Simulation summary

Within harmonic transition-state theory on rev-vdW-DF2, the reaction Al(C2H5)(EtCp)* → Al(C2H5)* + (EtCp)* on Al-terminated Ni2Al3(10-11) (remark: this method missed its lab check on barriers; an adsorbate's ring lies on the surface, and has nearly left its metal; the saddle has no imaginary mode on a rigid slab; the barrier may be too low, as DFT didn't follow the whole path) is found to have a log10 of the rate constant of the forward reaction in s⁻¹ at 200 °C of 12.4, a log10 of the rate constant of the forward reaction in s⁻¹ at 300 °C of 12.4 and a log10 of the rate constant of the forward reaction in s⁻¹ at 400 °C of 12.4.
the reaction Si2Cl6* → 2 SiCl3* on Ni/Si-terminated NiSi(111) precovered with 1.9 (EtCp) per nm² (1.54 nm² cell) was studied in harmonic transition-state theory on RPBE//rev-vdW-DF2 (remark: a lower path, on which other bonds change too, may exist; no saddle, and the path may rise further; may be too fast, as any rise to the separated fragments isn't counted; the reactant is unbound in this method, so this means little), where its log10 of the rate constant of the forward reaction in s⁻¹ at 200 °C equals -8.2, its log10 of the rate constant of the forward reaction in s⁻¹ at 300 °C equals -4.3 and its log10 of the rate constant of the forward reaction in s⁻¹ at 400 °C equals -1.5.
SiH3N(CH3)2* → SiH2N(CH3)2* + H* on Si-terminated PtSi(011) (b < a < c) with 17.7 Pt nm⁻² preadsorbed (1.58 nm² of surface per periodic cell) was studied in harmonic transition-state theory on r²SCAN+rVV10//rev-vdW-DF2 (remark: the same calculation in rev-vdW-DF2 missed its lab check on clean surfaces' barriers; an adsorbed state may be short-lived; it may split as it lands; the saddle has no imaginary mode on a rigid slab; may be too fast, as any rise to the separated fragments isn't counted), where its log10 of the rate constant of the forward reaction in s⁻¹ at 200 °C equals 12.1, its log10 of the rate constant of the forward reaction in s⁻¹ at 300 °C equals 12.1 and its log10 of the rate constant of the forward reaction in s⁻¹ at 400 °C equals 12.1.
the reaction CHNH2* → NH2* + CH* on Si-terminated Mo5Si3(110) was studied in harmonic transition-state theory on rev-vdW-DF2 (remark: this method missed its lab check on barriers), where its log10 of the rate constant of the forward reaction in s⁻¹ at 200 °C equals 6.5, its log10 of the rate constant of the forward reaction in s⁻¹ at 300 °C equals 7.8, its log10 of the rate constant of the forward reaction in s⁻¹ at 400 °C equals 8.7 and its 300 °C reverse rate constant per site at unit coverages, log10(k/s⁻¹) equals -2.5.
Within harmonic transition-state theory on RPBE//rev-vdW-DF2, the elementary step CH3NC(CH3)NCH* + O* → CH3NC(CH3)NC* + OH* on Co(0001) is found to have a 200 °C forward rate constant per site at unit coverages, log10(k/s⁻¹) of 0.4, a 300 °C forward rate constant per site at unit coverages, log10(k/s⁻¹) of 2.6, a 400 °C forward rate constant per site at unit coverages, log10(k/s⁻¹) of 4.2 and a 300 °C reverse rate constant per site at unit coverages, log10(k/s⁻¹) of 1.2.
Within harmonic transition-state theory on RPBE//rev-vdW-DF2, the reaction Sc(N(CH3)2)3* → Sc(CH3NCH2)(N(CH3)2)2* + H* on Al/Sc-terminated Al3Sc(111) precovered with 10.3 H per nm² (2.03 nm² cell) (remark: the surface itself rearranges; may be too fast, as any rise to the separated fragments isn't counted) is found to have a log10 of the rate constant of the forward reaction in s⁻¹ at 200 °C of -0.3, a log10 of the rate constant of the forward reaction in s⁻¹ at 300 °C of 2.0 and a log10 of the rate constant of the forward reaction in s⁻¹ at 400 °C of 3.6.
Within harmonic transition-state theory on r²SCAN+rVV10//rev-vdW-DF2, CO decomposition (CO* → C* + O*) on Al/Co-terminated CoAl(110) predosed with 6.6 CO per nm² (0.91 nm² of surface per periodic cell) (remark: the same calculation in rev-vdW-DF2 missed its lab check on clean surfaces' barriers; the layer rearranges into a higher form than its reference, and a lower one may exist; the slab's lower magnetic state isn't used) is found to have a log10 of the rate constant of the forward reaction in s⁻¹ at 200 °C of -5.5, a log10 of the rate constant of the forward reaction in s⁻¹ at 300 °C of -2.5 and a log10 of the rate constant of the forward reaction in s⁻¹ at 400 °C of -0.3.
Within harmonic transition-state theory on rev-vdW-DF2, the elementary step Ru(CH3CH(CH2)CH3)F4* + H* → RuF4* + CH3CH(CH3)CH3* over RuAl(110) with mixed Al/Ru termination (remark: this method missed its lab check on barriers; a much lower path may exist) is found to have a 200 °C forward rate constant per site at unit coverages, log10(k/s⁻¹) of -2.1, a 300 °C forward rate constant per site at unit coverages, log10(k/s⁻¹) of 0.5, a 400 °C forward rate constant per site at unit coverages, log10(k/s⁻¹) of 2.3 and a 300 °C reverse rate constant per site at unit coverages, log10(k/s⁻¹) of -2.9.
the reaction Ru(CH2CHCHCH2)(PhEt)* → Ru(PhEt)* + CH2CHCHCH2* on Ru(0001) precovered with 7.5 H per nm² (1.59 nm² cell, PhEt: ethylbenzene) was studied in harmonic transition-state theory on RPBE//rev-vdW-DF2 (remark: a bond is so stretched that an adsorbate may be little more than its pieces; the barrier may be far too high, as the path may not begin at the reactant's lowest pose; DFT didn't follow the whole path; may be too fast, as any rise to the separated fragments isn't counted), where its log10 of the rate constant of the forward reaction in s⁻¹ at 200 °C equals -2.6, its log10 of the rate constant of the forward reaction in s⁻¹ at 300 °C equals 0.0 and its log10 of the rate constant of the forward reaction in s⁻¹ at 400 °C equals 1.8.
Within harmonic transition-state theory on optB88-vdW//rev-vdW-DF2, the reaction MoI* + H* → Mo* + HI* on Mo/Si-terminated tetragonal MoSi2(110) (remark: the same calculation in rev-vdW-DF2 missed its lab check on barriers; no saddle, and the path may rise further) is found to have a 200 °C forward rate constant per site at unit coverages, log10(k/s⁻¹) of -6.4, a 300 °C forward rate constant per site at unit coverages, log10(k/s⁻¹) of -3.0, a 400 °C forward rate constant per site at unit coverages, log10(k/s⁻¹) of -0.7 and a 300 °C reverse rate constant per site at unit coverages, log10(k/s⁻¹) of 12.6.
the reaction Ir(MeCp)(chd)* + O* → Ir(chd)* + cyclo[C(CH3)(O)CHCHCHCH]* on Ir(111) precovered with 7.4 O per nm² (1.61 nm² cell, chd: 1,3-cyclohexadiene) was studied in harmonic transition-state theory on r²SCAN+rVV10//rev-vdW-DF2 (remark: the same calculation in rev-vdW-DF2 missed its lab check on clean surfaces' barriers; an adsorbed state may be short-lived; the path may rise further; only an estimate, as no saddle converged; may be too fast, as any rise to the separated fragments isn't counted), where its 200 °C forward rate constant per site at unit coverages, log10(k/s⁻¹) equals -10.1, its 300 °C forward rate constant per site at unit coverages, log10(k/s⁻¹) equals -5.9 and its 400 °C forward rate constant per site at unit coverages, log10(k/s⁻¹) equals -2.9.
the reaction HfCp2(NH)* + H* → HfCp(NH)* + CpH* on Hf/N-terminated HfN(100) was studied in harmonic transition-state theory on optB88-vdW//rev-vdW-DF2 (remark: the same calculation in rev-vdW-DF2 missed its lab check on barriers; an adsorbate's ring lies on the surface, and has nearly left its metal; the saddle is only one stage's, and another may be higher; the barrier may be far too high, as the path may not begin at the reactant's lowest pose; DFT didn't follow the whole path), where its 200 °C forward rate constant per site at unit coverages, log10(k/s⁻¹) equals -8.4, its 300 °C forward rate constant per site at unit coverages, log10(k/s⁻¹) equals -4.7 and its 400 °C forward rate constant per site at unit coverages, log10(k/s⁻¹) equals -2.1.